The (010) surface plane of RhCuAl₂ (space group C2/m) (4.3 Å film) was studied in PET-MAD-S 1.6 (machine-learned potential), where its surface energy γ equals 1.85 J m-2.
Within DFT (LDA), a neutral Ni-site vacancy in CrB-type nickel monoboride (24-atom cell) is found to have a DOS near EF (about ±0.4 eV) of 0.320 states/eV per atom.
Within DFT (PBE), Na₂ZnGeO₄ (space group C2/m) (remark: without LO-TO splitting) is found to have a maximum zone-center phonon frequency (no LO-TO splitting) of 567 cm⁻¹.
A neutral Al-site vacancy (site 1 of 2) in ScGaAl₂O₆ (space group R3) (40-atom cell, from the pure elements) was studied in SevenNet-l3i5 (machine-learned potential), where its formation energy equals 10.98 eV.